With GGA-PBEsol, we obtain for a neutral v_{Al} center (site 5 of 6) in GaAl6N3P4 (space group #160) (supercell size: 42 atoms) (remark: doubtful) a M_tot per cell of 0.390 μB and a max. atomic spin moment ms of 0.034 μB.